Relaxed structures from a DFT study of an O vacancy near the interface of SiO2 on the polar faces of 4H-SiC (model 3)

They can include metastable forms and reference structures, such as a clean host or a free molecule. Learned potentials proposed many of the starting structures, and made any amorphous part.

A periodic cell (C91H8O61Si119, charge +2), relaxed in r2SCAN:
279
Lattice="11.0972 0 0 -0.4268 11.089 0 -0.2774 0.1456 26.3739" pbc="T T T"
C 8.029 0.8 0.65
C 4.119 4.514 0.601
C 3.275 7.502 0.567
C 0.035 0.059 0.73
C 5.026 1.539 0.68
C 1.964 2.178 0.72
C 10.13 3.018 0.709
C 7.127 3.775 0.655
C 1.157 5.226 0.727
C 6.31 6.721 0.741
C 5.506 9.66 0.656
C 9.296 5.974 0.767
C 0.331 8.181 0.769
C 8.507 8.991 0.793
C 2.418 10.432 0.812
Si 3.72 2.773 1.223
Si 9.758 1.273 1.258
Si 6.736 2.042 1.289
Si 0.714 3.514 1.325
Si 8.838 4.253 1.297
Si 5.847 4.996 1.289
Si 2.864 5.757 1.255
Si -0.112 6.464 1.349
Si 8.023 7.214 1.322
Si 5.01 7.956 1.28
Si 7.168 10.198 1.347
Si 4.195 10.9 1.269
Si 2.022 8.662 1.358
Si 10.219 9.452 1.39
Si 1.602 0.549 1.615
C 9.731 1.281 3.185
C 6.728 2.027 3.183
C 3.722 2.767 3.151
C 0.751 3.502 3.212
C 8.856 4.242 3.196
C 5.861 4.988 3.181
C 2.885 5.741 3.167
C -0.096 6.465 3.233
C 8.018 7.222 3.212
C 5.011 7.949 3.182
C 2.041 8.677 3.243
C 7.168 10.168 3.223
C 4.17 10.896 3.186
C 10.178 9.431 3.268
C 1.615 0.548 3.399
Si 6.302 0.305 3.835
Si 8.437 2.517 3.824
Si 5.439 3.264 3.807
Si 2.461 4.012 3.819
Si 10.561 4.745 3.848
Si 7.575 5.483 3.825
Si 4.585 6.225 3.821
Si 6.722 8.439 3.835
Si 3.745 9.176 3.849
Si 3.347 1.056 3.875
Si 0.306 1.8 3.898
Si 1.609 6.952 3.861
Si 9.723 7.702 3.868
Si 0.765 9.891 3.938
Si 8.876 10.658 3.862
C 6.306 0.296 5.73
C 8.442 2.515 5.723
C 5.447 3.259 5.708
C 2.467 4.004 5.723
C 10.577 4.742 5.742
C 7.583 5.478 5.722
C 4.592 6.22 5.719
C 6.726 8.429 5.732
C 3.744 9.175 5.746
C 3.334 1.048 5.762
C 0.325 1.791 5.777
C 1.615 6.955 5.753
C 9.724 7.697 5.759
C 0.765 9.903 5.81
C 8.874 10.649 5.755
Si 6.73 2.023 6.343
Si 5.873 4.985 6.344
Si 1.618 0.554 6.402
Si 9.719 1.286 6.379
Si 3.748 2.774 6.364
Si 0.765 3.517 6.381
Si 8.87 4.245 6.351
Si 2.895 5.723 6.371
Si -0.088 6.467 6.385
Si 8.014 7.202 6.364
Si 5.02 7.937 6.367
Si 2.049 8.67 6.408
Si 10.15 9.415 6.41
Si 7.162 10.149 6.365
Si 4.177 10.894 6.377
C 6.727 2.02 8.225
C 3.741 2.774 8.245
C 8.878 4.25 8.233
C 5.869 4.987 8.231
C 8.019 7.203 8.249
C 1.612 0.554 8.294
C 9.723 1.281 8.254
C 0.768 3.515 8.27
C 2.889 5.727 8.262
C -0.084 6.476 8.277
C 5.015 7.933 8.257
C 2.041 8.675 8.297
C 10.151 9.419 8.301
C 7.162 10.139 8.253
C 4.168 10.891 8.259
Si 7.166 3.752 8.838
Si 10.998 0.055 8.935
Si 8.016 0.779 8.863
Si 5.012 1.532 8.872
Si 2.05 2.281 8.92
Si 10.155 3.003 8.878
Si 4.162 4.488 8.891
Si 1.19 5.239 8.918
Si 9.309 5.978 8.887
Si 6.316 6.711 8.873
Si 3.315 7.437 8.93
Si 8.451 8.914 8.925
Si 5.452 9.654 8.888
Si 2.466 10.399 8.922
Si 0.339 8.193 8.955
C 8.007 0.768 10.731
C 7.17 3.756 10.702
C 6.322 6.717 10.75
C -0.109 0.064 10.841
C 5.001 1.532 10.753
C 2.053 2.289 10.822
C 10.155 2.993 10.756
C 4.152 4.492 10.781
C 1.183 5.243 10.816
C 9.324 5.983 10.771
C 3.302 7.434 10.84
C 8.46 8.905 10.836
C 5.447 9.649 10.771
C 2.46 10.405 10.815
C 0.341 8.208 10.876
Si 6.725 2.025 11.292
Si 8.885 4.251 11.331
Si 5.877 4.99 11.319
Si 1.61 0.565 11.448
Si 9.667 1.295 11.435
Si 0.746 3.518 11.422
Si 5.024 7.923 11.409
Si 7.155 10.141 11.399
Si 4.173 10.893 11.405
Si 3.768 2.782 11.473
Si 2.876 5.705 11.495
Si -0.085 6.477 11.487
Si 8.025 7.162 11.451
Si 2.052 8.701 11.518
Si 10.15 9.439 11.532
C 6.728 1.998 13.098
C 5.869 4.989 13.132
C 8.926 4.253 13.154
C 1.615 0.595 13.321
C 9.617 1.298 13.348
C 0.727 3.514 13.291
C 5.034 7.883 13.279
C 7.147 10.112 13.268
C 4.197 10.881 13.286
C 3.812 2.779 13.433
C -0.058 6.479 13.403
C 8.036 7.109 13.371
C 2.874 5.676 13.45
C 2.084 8.725 13.454
C 10.157 9.461 13.486
Si 6.327 0.337 13.788
Si 0.239 1.799 13.849
Si 3.369 1.03 13.929
Si 8.287 2.659 13.881
Si 5.656 3.303 13.903
Si 10.539 4.744 13.931
Si 7.544 5.268 13.905
Si 4.641 6.143 13.889
Si 6.746 8.358 13.861
Si 9.72 7.684 14.04
Si 3.859 9.165 14.001
Si 8.779 10.667 14.017
Si 2.409 3.903 14.054
Si 1.65 6.996 14.066
Si 0.801 10.01 14.09
C 7.167 3.732 15.125
O 6.447 0.564 15.397
O 0.062 1.871 15.455
O 4.873 5.941 15.492
H 9.7 7.646 15.521
O 6.726 8.266 15.481
O 3.429 0.858 15.552
O 10.3 4.736 15.563
O 4.242 9.14 15.625
O 8.459 10.702 15.644
O 2.11 3.57 15.666
O 1.736 7.184 15.697
O 0.965 10.312 15.72
H 7.171 3.725 16.21
Si 1.146 2.474 16.518
Si 5.575 8.75 16.519
Si 7.111 11.127 16.473
Si 2.25 0.372 16.575
Si 4.734 6.052 17.097
Si 10.626 4.734 17.157
Si 1.857 6.751 17.258
O 6.313 9.966 17.295
O 7.897 1.241 17.466
O 3.201 5.918 17.512
O 5.262 7.53 17.524
O 0.179 3.287 17.557
O 0.655 5.778 17.558
O 5.502 4.843 17.815
O 2.489 10.816 17.881
O 9.393 5.323 18.038
O 1.78 7.887 18.403
Si 7.588 1.683 18.972
O 7.01 3.185 19.059
Si 5.686 4.096 19.239
Si 9.606 6.195 19.423
O 10.471 7.59 19.393
Si 2.475 10.585 19.481
O 4.423 3.159 19.647
O 6.525 0.675 19.681
Si 0.851 8.205 19.713
O 8.99 1.619 19.783
O 8.123 6.611 19.902
O 3.769 9.656 19.855
O 1.082 9.819 19.875
O 2.976 0.957 20.193
O 5.914 5.224 20.374
O 10.39 5.153 20.4
O 5.839 7.883 20.443
Si 6.741 6.569 20.735
Si 3.831 2.19 20.82
Si 4.725 8.943 20.968
O 1.299 7.596 21.16
Si 6.27 0.585 21.291
Si 9.043 1.679 21.39
O 5.044 1.554 21.685
O 5.529 10.146 21.719
O 2.942 3.062 21.838
O 9.372 3.171 21.869
Si 10.326 4.47 21.856
O 10.147 0.666 21.99
O 7.612 1.172 21.989
O 3.765 8.136 21.982
O 2.758 5.699 22.106
O 7.133 6.469 22.312
Si 2.432 7.277 22.27
O 0.666 4.108 22.472
Si 2.261 4.263 22.656
O 9.626 5.534 22.829
O 8.742 9.645 23.239
Si 8.229 6.032 23.405
Si 9.509 11.06 23.419
O 2.016 7.606 23.848
O -0.117 11.011 24.101
O 2.646 4.23 24.252
O 8.668 7.293 24.304
Si 8.062 8.754 24.403
O 9.053 0.828 24.466
O 7.658 4.991 24.477
O 6.455 8.641 24.518
O 7.193 2.463 24.642
O 5.225 4.064 24.615
O 3.959 9.127 24.668
O 5.957 11.133 24.652
O 4.099 6.41 24.753
Si 3.179 7.736 25.015
Si 3.898 4.83 25.101
Si 7.605 1.011 25.159
Si 6.729 3.889 25.166
Si 5.384 9.698 25.163
Si 0.807 0.393 25.543
O 1.386 1.965 25.705
O 8.552 9.447 25.78
O 1.767 10.594 25.785
H 4.754 1.667 25.955
H 9.887 3.186 25.983
H 0.83 5.363 26.001
H 6.054 6.862 26.02
H 0.049 8.336 26.044
H 9.049 6.141 26.051

A periodic cell (C91H8O61Si119, charge +1, net moment 1 μB), relaxed in r2SCAN:
279
Lattice="11.0972 0 0 -0.4268 11.089 0 -0.2774 0.1456 26.3739" pbc="T T T"
C 4.123 4.504 0.595
C 3.271 7.49 0.577
C 0.037 0.057 0.732
C 8.03 0.793 0.659
C 5.029 1.53 0.687
C 1.959 2.189 0.739
C 10.129 3.016 0.717
C 7.134 3.769 0.667
C 1.154 5.224 0.733
C 6.312 6.713 0.746
C 5.508 9.65 0.664
C 9.297 5.969 0.782
C 0.331 8.175 0.779
C 8.508 8.991 0.809
C 2.412 10.414 0.825
Si 3.716 2.756 1.222
Si 9.771 1.267 1.261
Si 6.736 2.031 1.299
Si 0.726 3.501 1.323
Si 8.849 4.245 1.311
Si 5.85 4.986 1.295
Si 2.864 5.744 1.254
Si 8.03 7.208 1.328
Si 5.012 7.945 1.287
Si 4.187 10.888 1.267
Si -0.105 6.458 1.357
Si 2.026 8.661 1.361
Si 10.229 9.45 1.393
Si 7.172 10.189 1.359
Si 1.624 0.548 1.604
C 9.73 1.276 3.189
C 6.729 2.022 3.189
C 3.725 2.762 3.154
C 0.748 3.498 3.218
C 8.856 4.236 3.207
C 5.862 4.981 3.186
C 2.886 5.73 3.168
C -0.096 6.458 3.242
C 8.018 7.216 3.217
C 5.012 7.94 3.186
C 2.041 8.664 3.249
C 7.166 10.164 3.231
C 4.17 10.888 3.186
C 10.178 9.425 3.272
C 1.616 0.543 3.396
Si 6.303 0.298 3.836
Si 8.442 2.508 3.827
Si 5.44 3.255 3.809
Si 2.46 3.999 3.815
Si 7.58 5.474 3.828
Si 4.586 6.214 3.82
Si 6.727 8.431 3.836
Si 3.745 9.167 3.846
Si 3.346 1.047 3.87
Si 0.312 1.792 3.893
Si 10.567 4.734 3.85
Si 1.612 6.941 3.859
Si 9.727 7.694 3.868
Si 0.769 9.885 3.929
Si 8.881 10.652 3.86
C 6.307 0.292 5.733
C 8.442 2.508 5.731
C 5.449 3.252 5.714
C 2.465 3.993 5.724
C 10.575 4.732 5.749
C 7.584 5.471 5.729
C 4.592 6.21 5.722
C 6.729 8.423 5.734
C 3.746 9.167 5.746
C 3.334 1.04 5.761
C 0.324 1.782 5.776
C 1.615 6.942 5.756
C 9.724 7.689 5.763
C 0.766 9.896 5.804
C 8.874 10.645 5.756
Si 6.731 2.019 6.345
Si 5.873 4.979 6.344
Si 1.615 0.547 6.388
Si 9.719 1.281 6.377
Si 3.748 2.769 6.358
Si 0.761 3.506 6.377
Si 8.868 4.238 6.356
Si 2.892 5.711 6.364
Si -0.093 6.456 6.38
Si 8.013 7.193 6.365
Si 5.023 7.93 6.358
Si 2.045 8.662 6.392
Si 10.149 9.41 6.397
Si 7.162 10.146 6.359
Si 4.178 10.888 6.367
C 6.733 2.014 8.236
C 3.743 2.764 8.246
C 8.878 4.239 8.247
C 5.875 4.977 8.238
C 1.611 0.544 8.285
C 9.726 1.274 8.26
C 0.765 3.5 8.276
C 2.891 5.708 8.261
C -0.089 6.459 8.279
C 8.02 7.193 8.258
C 5.023 7.923 8.25
C 2.039 8.662 8.285
C 10.153 9.411 8.291
C 7.165 10.136 8.251
C 4.172 10.883 8.253
Si 7.165 3.749 8.85
Si 8.021 0.775 8.862
Si 5.016 1.528 8.857
Si 2.05 2.269 8.904
Si 10.149 2.995 8.885
Si 4.171 4.479 8.886
Si 1.185 5.225 8.905
Si 9.301 5.966 8.895
Si 6.314 6.701 8.875
Si 3.319 7.426 8.891
Si 0.329 8.18 8.926
Si 8.451 8.91 8.908
Si 5.455 9.648 8.869
Si 2.465 10.392 8.889
Si 10.569 11.136 8.921
C 8.022 0.764 10.744
C 5.011 1.524 10.744
C 7.171 3.75 10.725
C 2.06 2.265 10.818
C 10.149 2.983 10.781
C 4.172 4.478 10.79
C 1.182 5.22 10.817
C 9.311 5.969 10.797
C 6.319 6.704 10.768
C 3.311 7.418 10.793
C 8.462 8.904 10.814
C 5.453 9.641 10.763
C 2.463 10.388 10.785
C -0.531 11.138 10.843
C 0.33 8.184 10.856
Si 6.738 2.013 11.285
Si 1.618 0.534 11.417
Si 3.778 2.764 11.449
Si 0.752 3.482 11.397
Si 8.874 4.236 11.369
Si 5.898 4.976 11.37
Si 2.89 5.694 11.435
Si 5.023 7.911 11.372
Si 2.052 8.665 11.415
Si 7.17 10.132 11.375
Si 4.178 10.886 11.352
Si 9.686 1.278 11.452
Si -0.09 6.452 11.464
Si 8.021 7.173 11.456
Si 10.147 9.419 11.503
C 6.731 1.983 13.09
C 8.907 4.233 13.215
C 5.889 4.982 13.204
C 4.187 10.886 13.249
C 1.631 0.535 13.316
C 0.75 3.464 13.296
C 8.013 7.164 13.349
C 5.008 7.889 13.281
C 2.077 8.671 13.329
C 7.147 10.116 13.254
C 9.653 1.276 13.42
C 3.811 2.768 13.428
C 2.887 5.682 13.372
C -0.064 6.451 13.431
C 10.164 9.431 13.495
Si 6.333 0.327 13.754
Si 10.546 4.701 13.828
Si 6.724 8.378 13.83
Si 3.804 9.168 13.813
Si 3.361 1.036 13.897
Si 0.302 1.72 13.87
Si 8.274 2.619 13.928
Si 5.681 3.272 13.94
Si 2.456 3.946 13.942
Si 4.639 6.128 13.872
Si 1.674 6.966 13.999
Si 9.684 7.66 14.026
Si 0.831 9.914 13.989
Si 8.782 10.635 14.018
Si 7.568 5.282 14.091
C 7.139 3.552 15.181
O 6.386 0.46 15.388
O 3.417 0.831 15.544
O 4.737 5.974 15.504
H 9.663 7.598 15.515
O 6.478 8.369 15.46
O 0.381 1.787 15.553
O 2.137 3.832 15.613
O 10.576 4.394 15.616
O 1.901 7.2 15.631
O 1.268 9.958 15.622
O 3.946 9.394 15.712
O 8.422 10.634 15.66
Si 0.743 3.216 16.136
Si 2.656 10.512 16.244
H 7.141 3.611 16.262
Si 7.077 11.098 16.463
Si 5.425 8.835 16.563
Si 4.596 6.065 17.093
Si 1.842 6.805 17.196
Si 10.523 4.9 17.274
O 0.435 6.096 17.361
O 6.211 9.997 17.351
O 7.887 1.202 17.459
O 4.969 7.617 17.496
O 3.069 5.828 17.55
O 0.242 3.517 17.654
O 5.481 4.965 17.839
O 2.743 10.65 17.81
O 9.284 5.445 18.116
O 1.817 7.923 18.365
Si 7.574 1.696 18.949
O 7.016 3.213 18.952
Si 5.721 4.145 19.214
O 10.51 7.676 19.415
Si 2.574 10.589 19.429
Si 9.615 6.314 19.518
O 4.463 3.217 19.631
O 6.494 0.725 19.681
Si 0.911 8.268 19.695
O 8.969 1.645 19.769
O 1.144 9.884 19.784
O 3.815 9.662 19.918
O 3.035 1.006 20.018
O 8.171 6.734 20.055
O 6.012 5.227 20.375
O 10.45 5.215 20.377
O 5.853 7.889 20.484
Si 3.83 2.226 20.759
Si 6.754 6.589 20.823
Si 4.767 8.963 21.038
O 1.376 7.678 21.134
Si 6.258 0.633 21.299
Si 9.036 1.713 21.383
O 4.987 1.553 21.668
O 2.894 3.086 21.74
O 5.582 10.184 21.738
O 9.407 3.212 21.811
Si 10.349 4.514 21.843
O 10.103 0.671 21.985
O 7.579 1.278 21.971
O 3.809 8.152 22.038
O 2.759 5.726 22.076
Si 2.459 7.305 22.293
O 7.079 6.447 22.401
O 0.676 4.16 22.479
Si 2.281 4.282 22.635
O 9.611 5.601 22.754
O 8.741 9.646 23.246
Si 8.237 6.027 23.447
Si 9.497 11.071 23.434
O 2.006 7.624 23.847
O -0.127 11.042 24.094
O 2.708 4.206 24.204
O 8.669 7.296 24.325
O 9.022 0.848 24.446
Si 8.056 8.761 24.419
O 7.768 4.917 24.487
O 6.45 8.63 24.506
O 5.281 4.152 24.595
O 7.133 2.438 24.653
O 4.067 6.421 24.738
O 3.958 9.124 24.672
O 5.956 11.113 24.652
Si 3.162 7.748 25.044
Si 3.92 4.839 25.105
Si 7.588 1.001 25.183
Si 6.755 3.884 25.192
Si 5.383 9.684 25.183
Si 0.823 0.398 25.55
O 1.367 1.972 25.691
O 8.534 9.464 25.784
O 1.743 10.547 25.772
H 4.759 1.658 25.961
H 9.884 3.185 25.992
H 0.822 5.364 26.008
H 6.052 6.856 26.024
H 9.06 6.126 26.068
H 0.053 8.33 26.055

A periodic cell (C91H8O61Si119, charge +1, net moment 1 μB), relaxed in r2SCAN:
279
Lattice="11.0972 0 0 -0.4268 11.089 0 -0.2774 0.1456 26.3739" pbc="T T T"
C 4.122 4.507 0.607
C 3.274 7.492 0.577
C 0.04 0.058 0.735
C 8.032 0.796 0.656
C 5.029 1.532 0.689
C 1.961 2.19 0.742
C 10.131 3.018 0.715
C 7.131 3.771 0.66
C 1.156 5.227 0.736
C 6.313 6.716 0.748
C 5.508 9.653 0.662
C 9.298 5.972 0.776
C 0.334 8.178 0.781
C 8.511 8.99 0.808
C 2.416 10.415 0.83
Si 3.717 2.758 1.227
Si 9.773 1.268 1.26
Si 6.738 2.033 1.296
Si 0.728 3.503 1.323
Si 8.848 4.247 1.303
Si 5.851 4.989 1.296
Si 2.865 5.747 1.26
Si 8.031 7.209 1.329
Si 5.014 7.947 1.286
Si 4.189 10.89 1.27
Si -0.104 6.461 1.355
Si 2.03 8.663 1.363
Si 10.231 9.451 1.394
Si 7.175 10.191 1.354
Si 1.626 0.549 1.608
C 9.733 1.278 3.189
C 6.731 2.024 3.189
C 3.727 2.763 3.158
C 0.751 3.5 3.22
C 8.858 4.239 3.202
C 5.864 4.983 3.187
C 2.888 5.734 3.173
C -0.094 6.461 3.241
C 8.021 7.219 3.219
C 5.014 7.944 3.187
C 7.169 10.166 3.229
C 4.173 10.89 3.189
C 2.043 8.667 3.252
C 10.181 9.428 3.274
C 1.618 0.545 3.4
Si 6.306 0.3 3.836
Si 8.444 2.511 3.824
Si 5.442 3.258 3.809
Si 2.463 4.003 3.817
Si 10.569 4.737 3.848
Si 7.582 5.477 3.826
Si 4.588 6.218 3.821
Si 6.728 8.434 3.836
Si 3.747 9.17 3.849
Si 3.349 1.049 3.874
Si 0.315 1.794 3.894
Si 1.614 6.945 3.861
Si 9.73 7.697 3.867
Si 0.772 9.887 3.933
Si 8.884 10.654 3.861
C 6.309 0.294 5.735
C 8.445 2.511 5.729
C 5.451 3.255 5.715
C 2.47 3.998 5.727
C 10.579 4.737 5.748
C 7.587 5.474 5.728
C 4.595 6.215 5.724
C 6.73 8.427 5.736
C 3.748 9.171 5.75
C 3.337 1.043 5.765
C 0.328 1.786 5.779
C 1.618 6.949 5.758
C 9.727 7.693 5.764
C 0.768 9.899 5.811
C 8.876 10.646 5.759
Si 6.734 2.021 6.343
Si 8.872 4.241 6.35
Si 5.876 4.982 6.341
Si 1.619 0.551 6.394
Si 9.721 1.283 6.375
Si 3.751 2.771 6.359
Si 0.765 3.512 6.375
Si 2.895 5.719 6.366
Si -0.088 6.462 6.38
Si 8.016 7.198 6.359
Si 5.024 7.935 6.362
Si 2.049 8.667 6.399
Si 10.151 9.413 6.402
Si 7.164 10.148 6.363
Si 4.181 10.892 6.373
C 6.735 2.015 8.234
C 3.747 2.767 8.248
C 8.883 4.243 8.24
C 5.876 4.981 8.234
C 1.616 0.548 8.295
C 9.728 1.277 8.259
C 0.772 3.508 8.273
C 2.893 5.719 8.264
C -0.08 6.468 8.278
C 8.024 7.197 8.25
C 5.022 7.93 8.258
C 2.045 8.669 8.294
C 10.155 9.414 8.301
C 7.168 10.138 8.259
C 4.175 10.887 8.261
Si 7.168 3.749 8.835
Si 10.998 0.052 8.922
Si 8.023 0.779 8.863
Si 5.018 1.53 8.865
Si 2.053 2.278 8.908
Si 10.158 2.998 8.874
Si 4.167 4.485 8.879
Si 1.191 5.232 8.908
Si 9.309 5.973 8.878
Si 6.319 6.708 8.864
Si 3.32 7.434 8.911
Si 0.339 8.188 8.937
Si 8.452 8.91 8.913
Si 5.456 9.654 8.881
Si 2.471 10.395 8.905
C 8.022 0.766 10.747
C 7.175 3.75 10.707
C 5.012 1.527 10.757
C 2.06 2.279 10.825
C 10.163 2.987 10.766
C 4.16 4.485 10.779
C 1.188 5.231 10.82
C 9.327 5.976 10.772
C 6.327 6.711 10.751
C 3.314 7.427 10.827
C 8.461 8.898 10.833
C 5.455 9.648 10.777
C 2.47 10.395 10.806
C -0.531 11.145 10.844
C 0.346 8.198 10.868
Si 6.739 2.018 11.288
Si 8.893 4.242 11.319
Si 5.887 4.982 11.309
Si 1.621 0.546 11.414
Si 9.687 1.289 11.437
Si 3.78 2.774 11.446
Si 0.756 3.502 11.413
Si 8.032 7.153 11.435
Si 5.035 7.916 11.392
Si 7.168 10.135 11.39
Si 4.183 10.886 11.39
Si 2.887 5.7 11.461
Si -0.078 6.466 11.466
Si 2.063 8.684 11.477
Si 10.152 9.425 11.502
C 6.737 1.996 13.104
C 5.87 4.988 13.132
C 8.925 4.251 13.15
C 1.627 0.563 13.304
C 0.74 3.497 13.318
C 5.039 7.886 13.275
C 7.153 10.114 13.271
C 4.198 10.884 13.295
C 9.646 1.302 13.4
C 3.815 2.779 13.433
C 2.885 5.684 13.426
C -0.053 6.469 13.399
C 8.035 7.109 13.37
C 2.094 8.706 13.422
C 10.153 9.446 13.473
Si 6.338 0.336 13.781
Si 0.289 1.765 13.845
Si 6.752 8.356 13.85
Si 3.368 1.033 13.881
Si 8.299 2.657 13.881
Si 5.671 3.302 13.895
Si 10.537 4.737 13.902
Si 7.551 5.268 13.89
Si 4.649 6.144 13.871
Si 2.438 3.932 13.998
Si 1.656 6.984 14.037
Si 9.721 7.668 14.023
Si 3.864 9.157 13.974
Si 0.802 9.955 13.999
Si 8.786 10.656 14.016
C 7.176 3.733 15.124
O 6.439 0.554 15.401
O 0.309 1.73 15.512
O 4.836 5.947 15.489
H 9.709 7.636 15.508
O 6.707 8.269 15.477
O 3.358 0.918 15.557
O 10.299 4.703 15.552
O 4.212 9.164 15.625
O 2.16 3.686 15.671
O 1.756 7.19 15.678
O 0.989 10.171 15.683
O 8.462 10.689 15.654
H 7.175 3.731 16.21
Si 2.325 0.133 16.481
Si 1.176 2.676 16.483
Si 5.558 8.755 16.506
Si 7.108 11.117 16.47
Si 10.582 4.801 17.14
Si 4.707 6.059 17.088
Si 1.848 6.779 17.241
O 6.297 9.964 17.296
O 7.9 1.227 17.47
O 0.168 3.347 17.545
O 0.621 5.829 17.533
O 3.176 5.931 17.533
O 5.23 7.54 17.517
O 5.475 4.849 17.808
O 2.432 10.828 17.901
O 9.355 5.366 18.03
O 1.753 7.921 18.387
Si 7.582 1.685 18.971
O 7.001 3.19 19.034
Si 5.677 4.099 19.227
Si 9.587 6.207 19.438
O 10.457 7.598 19.403
Si 2.453 10.588 19.526
O 4.416 3.156 19.634
O 6.507 0.689 19.677
Si 0.841 8.202 19.723
O 8.98 1.627 19.787
O 8.11 6.619 19.927
O 3.757 9.671 19.85
O 1.063 9.822 19.892
O 2.954 0.975 20.182
O 10.385 5.139 20.37
O 5.905 5.222 20.363
O 5.821 7.88 20.441
Si 3.818 2.206 20.822
Si 6.721 6.566 20.754
Si 4.718 8.949 20.971
O 1.301 7.59 21.156
Si 6.26 0.598 21.292
Si 9.038 1.679 21.4
O 5.019 1.552 21.68
O 5.525 10.155 21.703
O 2.921 3.08 21.819
Si 10.321 4.481 21.848
O 9.383 3.173 21.863
O 10.127 0.652 21.989
O 7.592 1.2 21.98
O 3.746 8.156 21.972
O 2.764 5.708 22.101
O 7.096 6.456 22.327
Si 2.427 7.282 22.289
O 0.664 4.143 22.466
Si 2.261 4.279 22.669
O 9.6 5.567 22.772
O 8.746 9.64 23.245
Si 8.213 6.028 23.412
Si 9.508 11.059 23.439
O 2.009 7.614 23.852
O -0.117 11.028 24.101
O 2.657 4.227 24.248
O 8.655 7.289 24.298
O 9.032 0.837 24.45
Si 8.058 8.755 24.415
O 7.686 4.952 24.461
O 6.451 8.636 24.508
O 7.16 2.447 24.645
O 5.236 4.093 24.608
O 4.079 6.411 24.745
O 3.963 9.117 24.664
O 5.956 11.12 24.651
Si 3.17 7.74 25.041
Si 3.902 4.832 25.119
Si 7.595 1.004 25.176
Si 6.731 3.881 25.181
Si 5.383 9.688 25.179
Si 0.829 0.396 25.554
O 1.372 1.969 25.695
O 8.546 9.447 25.783
O 1.75 10.547 25.778
H 4.756 1.66 25.964
H 9.889 3.185 25.99
H 0.827 5.366 26.01
H 6.056 6.858 26.027
H 9.058 6.134 26.06
H 0.057 8.335 26.056
